When CrIr3 (Pm-3m) is calculated with r²SCAN, the total magnetic moment per atom is 0.33 μB/atom.
We ran HSE on iron monosulfide (P-6m2, No. 187) (at the lattice parameters of TiS) and found that its total magnetic moment per atom is 2.00 μB/atom.